Simulation summary

compound, symmetry, theory, bulk modulus K [GPa]
tetragonal ordered Mg₀.₅Hg₀.₂₅Cd₀.₂₅S, I4̄2m, r2SCAN, 59
Sc4Ti3N5, P63/mmc, r2SCAN, 185
cubic KHgF₃, Pm3̄m, r2SCAN, 60
monoclinic Zr₇Nb₆N₁₅, C2/m, r2SCAN, 230
β-VO(PO₄), Pnma, r2SCAN, 51
K3NaSn4O6, R3, r2SCAN+rVV10, 28
tetragonal LiZn₃InS₅, I4̄, r2SCAN+rVV10, 63
Mn4ScN5, C2/m, r2SCAN, 200